Calculated properties

* transition state of the gas-phase abstraction WH2Cp2 + CH3 → WHCp2 + CH4, on the doublet surface: ωB97X-D3(BJ) modulus of the imaginary frequency ω‡ 286 cm⁻¹, Σq_Hirshfeld (atoms of reactant 1) 0.03 e, fragment spin population of reactant 1 0.21
* (0001) face of AlN with three quarters of its outermost aluminum atoms bound to NH2 and the remainder to NH3, Al atom (bonded to 3 Cl, and to 3 N of the surface) of intact adsorbed AlCl3, adsorbate coverage of 1.00 per nm²: r2SCAN ΔSCF on r2SCAN+rVV10 geometries (remark: its lab check passed, but had no case like this; the slab has an unscreened polarization field; the slab's own field lowers the top's lines by roughly 0.55 eV against the substrate's; its calibration, in a metal, may not carry over) binding energy E_b of the aluminum 2p3/2 level with respect to the vacuum level of the surface without adsorbates (calibrated to one measured line) 77.63 eV
* amorphous SiO2 with 4.1 OH per nm², reaction O-H* + Mo(NMe2)4 → O-Mo(NMe2)3* + HNMe2 (Mo(NMe2)4 = tetrakis(dimethylamido)molybdenum) at a full inhibitor layer of (dimethylamino)trimethylsilane (bound by SiMe3(NMe2) + H* → SiC3H9* + C2H7N; 2.8 per nm²), less one molecule per cell,, 1.45 nm² cell, gas at 10 Pa: transition-state theory on HSE06-D3(BJ)//r2SCAN+rVV10 (remark: not checked against measurements; from a constrained structure, not a true saddle; its electronic state is in doubt; one patch of a glass that a learned potential made; the slab has a lower form; with estimated vibrations) Arrhenius activation energy at 250 °C, relative to the adsorbed state 1.08 eV, base-10 logarithm of the unimolecular rate constant from the adsorbed state in s⁻¹ at 250 °C -0.5, log10 of the backward rate constant (s⁻¹) at 250 °C 1.3, log10 of the reaction probability per surface collision at 250 °C -12.9
* organosilicate glass (SiCOH) with one methyl group to each Si (modelled as Si22C22O33H66), reaction Si-CH3 + HF → Si-F + CH4 of one molecule with one Si-CH3 bond, at one 1.85 Å bond picked for a low transition state, with the attacked Si bonded to 2 O and 2 C, and the leaving C to 3 H and 1 Si at angles of 111°, 111° and 113° to the bond: PBE0-D3(BJ) on r2SCAN+rVV10 geometries (remark: the same calculation in r2SCAN+rVV10 missed its lab check on reaction energies; the glass is a bond-switching model) ΔE_rxn (vs. free molecule + empty glass, by-product removed to the gas phase, negative = favourable) -1.49 eV